First-principles data

1. Ba₂NiRhO₆ (Fm3̄m): r2SCAN+U Ni quadrupolar coupling magnitude 0.471 MHz, highest Ni NQR frequency 0.235 MHz, Vzz(Rh) 0.47 ×10²¹ V/m², quadrupole asymmetry parameter for rhodium 0.00, Vzz(O) 11.3 ×10²¹ V/m², quadrupole asymmetry parameter for oxygen 0.00
2. CuBrCl₃ (P1̄): r2SCAN+rVV10 fraction of incident sunlight absorbed by an opaque specimen 73 %, T_lum (film thickness 10 nm) 73 %, spectral width of the indefinite-permittivity range 0.79 eV, average interband ε₂ between 800 and 2500 nm 12
3. Sc2NiCu6 (C2/m): DFT-r2SCAN plasma energy 4.19 eV, rms electron group velocity at EF 4.90 ×10⁵ m/s, ρ·λ 14.7 ×10⁻¹⁶ Ω m², min. plasma freq. 3.60 eV, plasma frequency along the direction where it is highest 4.74 eV, electrical resistivity times electron mean free path (ρ·λ) for transport along the best axis 11.8 ×10⁻¹⁶ Ω m²
4. SrGe₂ (strontium digermanide) (R3̄m): DFT-r2SCAN lightness (L*) 74, a* coordinate in CIELAB color space -1, CIELAB yellow-blue coordinate b* -5, metric chroma C*ab 5
5. ZrTiO₄ (zirconium titanate) (P2₁2₁2): DFT-r2SCAN elastic stiffness C11 308 GPa, elastic stiffness C12 176 GPa, elastic stiffness C13 179 GPa, elastic stiffness C22 336 GPa, elastic stiffness C23 123 GPa, elastic stiffness C33 285 GPa
6. CaI₂·2H₂O (C2/m): r2SCAN+rVV10 shifted to the HSE06 gap b-axis refractive index at 589 nm 1.74, principal refractive index at 589 nm (axis inclined 39° to c) 1.78, refractive index n at 47° from [100] (λ = 589 nm) 1.87
7. MnAl₂TiO₆ (R3): r2SCAN+U Mn 3d electron count per atom (filled states) 5.2, VBM-referenced center of mass of the occupied Mn 3d partial DOS -2.19 eV, Al 3p electron count per atom (filled states) 0.7, VBM-referenced center of mass of the occupied Al 3p partial DOS -5.37 eV, Ti 3d electron count per atom (filled states) 1.9, VBM-referenced center of mass of the occupied Ti 3d partial DOS -4.44 eV
8. Ba2TeSe (P4/mmm): r2SCAN with spin–orbit coupling valence-band spin splitting 0.00 meV, linear-in-k valence-band spin-splitting parameter 0.00 eV Å, CB spin splitting 0.00 meV, coefficient α of the linear-in-k spin splitting in the conduction band 0.00 eV Å
9. VFeNiGa (F4̄3m): DFT-r2SCAN cell volume per atom 12.0 Å3/atom
10. LaZnSn2 (P4/nmm): DFT-r2SCAN Zn quadrupolar coupling magnitude 5.02 MHz, highest Zn NQR frequency 1.51 MHz
11. Na3SbS4 (I-43m): DFT-r2SCAN nearest-neighbour Sb–S distance 2.35 Å, nearest-neighbour Na–S distance 2.94 Å
12. CdAsCl (P21/m): r2SCAN+rVV10 shifted to the HSE06 gap n (λ = 589 nm, E nearly ⊥ bc) 2.77, b-axis refractive index at 589 nm 2.85, principal refractive index at 589 nm (axis inclined 5° to c) 2.93
13. YCu₂Sn (P6₃/mmc): DFT-r2SCAN partial DOS of Y 4d states at EF per eV and Y atom 0.81, partial DOS of Cu 3d states at EF per eV and Cu atom 0.13, partial DOS of Sn 5s states at EF per eV and Sn atom 0.016, partial DOS of Sn 5p states at EF per eV and Sn atom 0.55
14. SrNi2In (P63/mmc): DFT-r2SCAN elastic stiffness C11 139 GPa, elastic stiffness C12 85.7 GPa, elastic stiffness C13 18.5 GPa, elastic stiffness C33 86.7 GPa, elastic stiffness C44 13.3 GPa
15. Rb₂TlTcI₈ (P2/m): r2SCAN+rVV10 Vzz(Tc) 3.95 ×10²¹ V/m², quadrupole asymmetry parameter for technetium 0.26, Tc quadrupolar coupling magnitude 12.3 MHz, highest Tc NQR frequency 2.04 MHz
16. TlZnCrF6 (P312): r2SCAN+U calculated energy gap 3.69 eV